| formula | space group | method | enthalpy of formation [eV atom⁻¹] |
|---|---|---|---|
| CaZnOSe | P63mc | PBEsol+D3 | -1.89 |
| Ge3Sb2Se2Te4 | R3m | LDA | -0.09 |
| K2NaAs | F-43m | mBEEF | -0.40 |
| CsPdO6Cl | P312 | HSE06 | -0.02 |
| 3R delafossite YCuO2 | - | LDA | -2.61 |
| KAgH3 | I4/mmm | r2SCAN | -0.04 |
| Y2CuAl | P4/mmm | rSCAN | -0.36 |
| LaLiSTe | R-3m | r2SCAN | -1.93 |